Simulation summary

Crystal; Symmetry; Theory; Remark; Result
thallium bismuth tungsten oxide TlBiW2O8; C2/c, #15; HSE06; -; "computed minimum direct band gap 3.85 eV; computed Eg^SOC 3.56 eV; computed Eg^dir (with SOC) 3.61 eV"
sodium thorium molybdenum oxide Na4ThMo4O16; I41/a, #88; HSE06; -; "computed minimum direct band gap 5.42 eV; computed Eg^SOC 5.40 eV; computed Eg^dir (with SOC) 5.40 eV"
thallium dysprosium selenide TlDySe2; R-3m, #166; GW (G0W0@r2SCAN); 4f levels left out; "computed minimum direct band gap 3.19 eV; quasi-particle pole strength at the valence band top 0.79; QP weight at the CBM 0.81; computed Eg^SOC 2.22 eV; computed Eg^dir (with SOC) 3.02 eV"
Cs2Al(NO3)5; P3121, #152; HSE06; -; "computed minimum direct band gap 5.09 eV; computed Eg^SOC 5.06 eV"
potassium borohydride; R-3m, #166; r2SCAN; -; computed minimum direct band gap 6.79 eV
MgTi3V5O16; P1; HSE06; -; computed minimum direct band gap 1.27 eV
Sr3GeO; Imma, #74; GW (G0W0@r2SCAN); -; "computed minimum direct band gap 0.84 eV; quasi-particle pole strength at the valence band top 0.72; QP weight at the CBM 0.73; computed Eg^SOC 0.81 eV; computed Eg^dir (with SOC) 0.81 eV"
Eu2SiS4; P21/m; HSE06; -; computed minimum direct band gap 2.04 eV
potassium manganese tin chloride KMnSn2Cl8; P-1, #2; r2SCAN+U+rVV10; -; "computed minimum direct band gap 0.85 eV; computed Eg^SOC 0.75 eV"
cesium potassium mercury arsenide Cs2K2HgAs2; R-3m, #166; HSE06; -; "computed minimum direct band gap 1.49 eV; computed Eg^SOC 1.30 eV; computed Eg^dir (with SOC) 1.40 eV"
C13H10N2O8; P-1, #2; r2SCAN+rVV10; -; computed minimum direct band gap 3.04 eV
copper ruthenium oxide Cu2Ru3O8; C2/m, #12; HSE06; -; computed minimum direct band gap 1.48 eV
barium calcium manganese oxide Ba4CaMn2O9; P321, #150; HSE06; -; computed minimum direct band gap 4.12 eV
rubidium magnesium gold sulfide RbMgAuS2; Cmme, #67; HSE06; -; "computed minimum direct band gap 2.95 eV; computed Eg^SOC 2.76 eV; computed Eg^dir (with SOC) 2.77 eV"
C15H11ClO4; P21, #4; HSE06; -; "computed minimum direct band gap 3.74 eV; computed Eg^SOC 3.74 eV"
La3AuSiS7; P63, #173; HSE06; -; "computed minimum direct band gap 2.59 eV; computed Eg^SOC 2.47 eV; computed Eg^dir (with SOC) 2.47 eV"